Compound  Symmetry  Method  Result
Ti2Co2Ir2ZnIn  P-4m2  r2SCAN meta-GGA  resistivity times mean free path along worst axis 18.4 ×10⁻¹⁶ Ω m²
Hf2GeN  P63/mmc  r2SCAN meta-GGA  volume 15.2 Å³ per atom
CaMn3O5  P21/m  r²SCAN+U shifted to the HSE06 gap  calculated onset above band gap 0.01 eV; onset of direct absorption at 10 per μm 0.66 eV; direct absorption at 589 nm 15 per μm; efficiency of an ideal solar cell 0.5 μm thick by direct absorption 20.2 %
B4Ir4Sr  P42/n  r2SCAN meta-GGA  resistivity times mean free path along worst axis 38.3 ×10⁻¹⁶ Ω m²
B3Pt4Rh  Cc  r2SCAN meta-GGA  energy of formation -0.26 eV per atom
MgS8Sc6  Fm-3m  r2SCAN meta-GGA  energy of formation -2.11 eV per atom
Ge3Ni12Sb  P4/mmm  r2SCAN meta-GGA  interband ε2 (0.5 eV) 25; interband ε2 (0.75 eV) 34; interband ε2 (1 eV) 69; interband ε2 (1.25 eV) 69; interband ε2 (1.5 eV) 55; interband ε2 (2 eV) 24
Sc6Cu5Ge  Immm  r2SCAN meta-GGA  bulk modulus 95 GPa